{"formula": "CaMg2Pd9", "sg": "P4/mmm", "xc": "M11-L", "density of states within about 0.4 eV of the Fermi level [states/eV per atom]": 0.566}
{"formula": "zirconium chromium nitride (Zr3Cr2N5)", "sg": "C2/m, #12", "case": "neutral chromium-site vacancy, 30-atom supercell", "xc": "HSE06", "density of states within about 0.4 eV of the Fermi level [states/eV per atom]": 0.186, "spin polarisation near the Fermi level [%]": -14.21, "net spin moment of the cell [μB]": 11.28, "largest spin moment on one atom [μB]": 2.562}
{"formula": "rutile O2W", "sg": "P42/mnm, #136", "xc": "PBEsol", "density of states within about 0.4 eV of the Fermi level [states/eV per atom]": 0.280}
{"formula": "barium antimonide (Ba5Sb3)", "sg": "P63/mcm, #193", "xc": "PBEsol", "density of states within about 0.4 eV of the Fermi level [states/eV per atom]": 0.548}